DFT results

## TaSiAs (P4/nmm), reaction: uptake_O2
the RPA on a reaction (on r2SCAN's orbitals) results
energy given off on taking up O2 by the RPA: 8.82 eV per molecule